DFT results

According to HSE06 + one-dimensional multiphonon theory, a F-for-O substitution in hafnium oxide (Pca2$_1$, No. 29) (3-fold Hf-coordinated O site, mean distance 2.10 Å, total magnetic moment 1 μB for q = 0 and 0 μB for q = -1, metastable configuration for q = 0) (remark: one charge is never the lowest (negative U); near or past the s-wave limit, so it only shows fast capture; such values missed their lab check badly, and real capture can be far faster) has a σ$_n$ (direct multiphonon, 300 K, q = 0) of 1.3e-14 cm², a σ$_n$ (direct multiphonon, 150 K, q = 0) of 1.7e-14 cm², a σ$_n$ (direct multiphonon, 450 K, q = 0) of 1.1e-14 cm², a nonradiative electron capture coefficient at 300 K, direct multiphonon emission, for a center initially in charge state 0 of 1.1e-07 cm³/s and an E$_σ$ for electron capture near 300 K, initial charge state q = 0 of -0.01 eV.